Simulation summary

Calculations on scandium-doped Hf0.5Zr0.5O2 in the polar Pca2_1 phase, Sc on 6.25% of cation sites with compensating V_O on 1.56% of O sites ((111) film at -1% biaxial strain, one quasi-random Hf15Zr15Sc2O63 cell, uniform polarization reversal with the polar and spacer layers swapping roles) with r2SCAN (remark: not checked against measurements) yield a ferroelectric switching barrier of 54.1 meV per formula unit, an end-point energy difference of the switching path (final minus initial) at fixed dopant arrangement of 15.5 meV per formula unit and a P_s = ΔP/2 along the c axis of 50.8 μC/cm². Calculations on polar orthorhombic (Pca21) ZrO2 with 6.25% Ge on the cation sites, the dopants filling adjacent cation planes in turn, normal to the b axis (stress-free, Zr30Ge2O64 cell, uniform polarization reversal through the tetragonal structure) with LDA (remark: not checked against measurements) yield a ferroelectric switching barrier of 3.9 meV per formula unit, an end-point energy difference of the switching path (final minus initial) at fixed dopant arrangement of 0.5 meV per formula unit and a P_s = ΔP/2 along the c axis of 46.4 μC/cm². Calculations on Gd/Nb co-substituted Pca2₁ ZrO2 (Gd on 12.5% of cation sites, Nb on 12.5% of cation sites) (stress-free, one quasi-random Zr24Gd4Nb4O64 cell, uniform polarization reversal with the polar and spacer layers swapping roles) with r2SCAN (remark: not checked against measurements) yield a ferroelectric switching barrier of 14.7 meV per formula unit, an end-point energy difference of the switching path (final minus initial) at fixed dopant arrangement of -8.2 meV per formula unit and a P_s = ΔP/2 along the c axis of 47.7 μC/cm². With HSE06 on r2SCAN+rVV10 geometries, we obtain for polar o-Hf0.5Zr0.5O2 with 6.25% of the cations replaced by Ge ((111) film at +1% biaxial strain, one quasi-random Hf15Zr15Ge2O64 cell, uniform polarization reversal with the polar and spacer layers swapping roles) (remark: not checked against measurements; may be too low, as this method's own top may lie elsewhere; another path to the same state is lower) a ferroelectric switching barrier of 11.4 meV per formula unit. Calculations on wurtzite AlN with Zn on 2.08% of the cation sites and O on 2.08% of the anion sites (stress-free, one quasi-random Al47ZnN47O cell, uniform polarization reversal through the layered hexagonal structure) with PBEsol (remark: not checked against measurements) yield a ferroelectric switching barrier of 194.7 meV per formula unit and an end-point energy difference of the switching path (final minus initial) at fixed dopant arrangement of 0.0 meV per formula unit. With HSE06 on r2SCAN+rVV10 geometries, we obtain for Pca21-phase Hf0.5Zr0.5O2 doped with 6.25% Al and 3.12% Ge (cation-site basis) and containing 1.56% compensating O vacancies (O-site basis) (stress-free, one quasi-random Zr15Hf14Al2GeO63 cell, uniform polarization reversal with the polar and spacer layers swapping roles) (remark: not checked against measurements) a ferroelectric switching barrier of 28.2 meV per formula unit. With HSE06 on r2SCAN+rVV10 geometries, we obtain for polar Pca2₁ orthorhombic Hf0.5Zr0.5O2 ((001) film at 0% biaxial strain, one quasi-random Hf16Zr16O64 cell, uniform polarization reversal with oxygen crossing the cation planes, through Pbcm) (remark: not checked against measurements) a ferroelectric switching barrier of 183.8 meV per formula unit. With PBEsol, we obtain for calcium-doped Hf0.5Zr0.5O2 in the polar Pca2_1 phase, Ca on 3.12% of cation sites with compensating V_O on 1.56% of O sites ((001) film at -3% biaxial strain, one quasi-random Zr16Hf15CaO63 cell, uniform polarization reversal with the polar and spacer layers swapping roles) (remark: not checked against measurements) a ferroelectric switching barrier of 58.0 meV per formula unit, an end-point energy difference of the switching path (final minus initial) at fixed dopant arrangement of 25.9 meV per formula unit and a P_s = ΔP/2 along the c axis of 58.2 μC/cm². Calculations on Y/Nb co-substituted Pca2₁ ZrO2 (Y on 12.5% of cation sites, Nb on 12.5% of cation sites) (stress-free, one quasi-random Zr24Y4Nb4O64 cell, uniform polarization reversal through the tetragonal structure) with PBEsol (remark: not checked against measurements) yield a ferroelectric switching barrier of 25.5 meV per formula unit, an end-point energy difference of the switching path (final minus initial) at fixed dopant arrangement of -2.0 meV per formula unit and a P_s = ΔP/2 along the c axis of 53.2 μC/cm². Calculations on polar orthorhombic (Pca21) Hf0.5Zr0.5O2 with S on 3.12% of the anion sites (stress-free, one quasi-random Hf16Zr16O62S2 cell, lowest unconstrained path found for polarization reversal in 32 formula units) with LDA (remark: not checked against measurements) yield a ferroelectric switching barrier of 36.8 meV per formula unit. Calculations on Lu/Ta co-substituted Pca2₁ HfO2 (Lu on 6.25% of cation sites, Ta on 6.25% of cation sites) (stress-free, one quasi-random Hf28Lu2Ta2O64 cell, uniform polarization reversal through the tetragonal structure) with LDA (remark: not checked against measurements) yield a ferroelectric switching barrier of 71.5 meV per formula unit, an end-point energy difference of the switching path (final minus initial) at fixed dopant arrangement of -2.6 meV per formula unit and a P_s = ΔP/2 along the c axis of 56.8 μC/cm². Calculations on gadolinium-doped ZrO2 in the polar Pca2_1 phase, Gd on 6.25% of cation sites with compensating V_O on 1.56% of O sites ((111) film at -2% biaxial strain, one quasi-random Zr30Gd2O63 cell, lowest unconstrained path found for polarization reversal in 32 formula units) with HSE06 on r2SCAN+rVV10 geometries (remark: not checked against measurements; the polar phase is strongly distorted) yield a ferroelectric switching barrier of 17.0 meV per formula unit.